{"compound": "Bi4GaIn3", "space_group": "#121", "system": "using the In3GaSb4 cell parameters", "method": "HSE06 hybrid DFT", "calculated band gap [eV]": 0.00}